r2SCAN meta-GGA predicts that Ag2Mg2Sr3As4 (space group No. 164) has a shear modulus (Hill average) of 37.28 GPa, a Young's modulus (Hill average) of 91.14 GPa, an elastic constant C11 of 120.6 GPa, an elastic constant C12 of 39.99 GPa and an elastic constant C13 of 25.45 GPa.

rev-vdW-DF2 gives TiZr2S6 (space group No. 162) a shear modulus (Hill average) of 27.11 GPa, a Young's modulus (Hill average) of 65.97 GPa, an elastic constant C11 of 137.9 GPa, an elastic constant C12 of 28.67 GPa and an elastic constant C13 of 8.89 GPa.

EAM (force field) predicts that Ni6CoW (space group No. 123) has a shear modulus (Hill average) of 55.73 GPa, a Young's modulus (Hill average) of 152.8 GPa, an elastic constant C11 of 217.6 GPa, an elastic constant C12 of 203.0 GPa, an elastic constant C13 of 176.8 GPa and an elastic constant C33 of 224.8 GPa.

PET-OMat-S (machine-learned potential) gives SnZnPt2Ca (space group No. 129) a shear modulus (Hill average) of 17.00 GPa, a Young's modulus (Hill average) of 47.92 GPa, an elastic constant C11 of 98.99 GPa, an elastic constant C12 of 71.70 GPa, an elastic constant C13 of 92.62 GPa and an elastic constant C33 of 128.3 GPa.

r2SCAN+D3(BJ) predicts that TeBiCl (space group No. 156) has a shear modulus (Hill average) of 12.92 GPa, a Young's modulus (Hill average) of 32.62 GPa, an elastic constant C11 of 57.91 GPa, an elastic constant C12 of 15.97 GPa and an elastic constant C13 of 13.02 GPa.

MACE-MPA-0 (machine-learned potential) predicts that PbSnCd2P3As (space group No. 1) has a shear modulus (Hill average) of 16.00 GPa, a Young's modulus (Hill average) of 43.48 GPa, a Poisson's ratio (Hill average) of 0.359, a longitudinal speed of sound in a polycrystal of 3.697 km/s, a transverse speed of sound in a polycrystal of 1.734 km/s and an elastic Debye temperature of 191.3 K.

MACE-MPA-0 (machine-learned potential) predicts that Ga2Cr3 (space group No. 127) (remark: not the ground state) has a shear modulus (Hill average) of 82.52 GPa, a Young's modulus (Hill average) of 198.9 GPa, an elastic constant C11 of 182.1 GPa, an elastic constant C12 of 75.05 GPa, an elastic constant C13 of 82.38 GPa and an elastic constant C33 of 168.1 GPa.

r2SCAN meta-GGA gives Ca10N4SeS3 (space group P1) a shear modulus (Hill average) of 33.58 GPa, a Young's modulus (Hill average) of 85.64 GPa, a Poisson's ratio (Hill average) of 0.275, a longitudinal speed of sound in a polycrystal of 6.236 km/s and a transverse speed of sound in a polycrystal of 3.473 km/s.

GFN1-xTB (tight binding) gives Pb3HgSe2Te2 (space group No. 65) a shear modulus (Hill average) of 42.06 GPa, a Young's modulus (Hill average) of 108.6 GPa, a Poisson's ratio (Hill average) of 0.290, a longitudinal speed of sound in a polycrystal of 3.906 km/s, a transverse speed of sound in a polycrystal of 2.123 km/s and an elastic Debye temperature of 233.7 K.

PET-OMat-S (machine-learned potential) gives Zn4CuPt5 (space group No. 123) a shear modulus (Hill average) of 61.69 GPa, a Young's modulus (Hill average) of 165.6 GPa, an elastic constant C11 of 276.0 GPa, an elastic constant C12 of 107.5 GPa, an elastic constant C13 of 152.4 GPa and an elastic constant C33 of 200.9 GPa.

r2SCAN meta-GGA predicts that BiLiCs2Cl6 (space group No. 225) has a shear modulus (Hill average) of 12.13 GPa, a Young's modulus (Hill average) of 30.97 GPa, an elastic constant C11 of 37.81 GPa, an elastic constant C12 of 15.72 GPa and an elastic constant C44 of 12.92 GPa.

MACE-MPA-0 (machine-learned potential) gives Nb2TiGeC4 (space group P3m1) (on the lattice of Nb2TiSiC4) a shear modulus (Hill average) of 41.04 GPa, a Young's modulus (Hill average) of 114.4 GPa, an elastic constant C11 of 282.1 GPa, an elastic constant C12 of 172.0 GPa, an elastic constant C13 of 157.4 GPa and an elastic constant C33 of 169.3 GPa.

PET-OMat-S (machine-learned potential) gives Fe6CoMn2Ni3 (space group P4mm) a shear modulus (Hill average) of 79.00 GPa, a Young's modulus (Hill average) of 203.0 GPa, an elastic constant C11 of 312.7 GPa, an elastic constant C12 of 42.96 GPa, an elastic constant C13 of 117.9 GPa and an elastic constant C33 of 232.4 GPa.

PET-OMat-S (machine-learned potential) gives Co9LuHf2 (space group No. 166) a shear modulus (Hill average) of 65.12 GPa, a Young's modulus (Hill average) of 170.5 GPa, an elastic constant C11 of 236.2 GPa, an elastic constant C12 of 116.7 GPa, an elastic constant C13 of 92.70 GPa and an elastic constant C33 of 264.9 GPa.

PET-OMat-S (machine-learned potential) gives LuC2 (space group C2/m) a shear modulus (Hill average) of 70.90 GPa, a Young's modulus (Hill average) of 175.5 GPa, a Poisson's ratio (Hill average) of 0.238, a longitudinal speed of sound in a polycrystal of 4.803 km/s, a transverse speed of sound in a polycrystal of 2.817 km/s and an elastic Debye temperature of 402.5 K.

MACE-MPA-0 (machine-learned potential) gives ordered EuS0.5Te0.5 (space group No. 123) a shear modulus (Hill average) of 26.73 GPa, a Young's modulus (Hill average) of 66.12 GPa, an elastic constant C11 of 74.67 GPa, an elastic constant C12 of 34.76 GPa, an elastic constant C13 of 13.56 GPa and an elastic constant C33 of 103.6 GPa.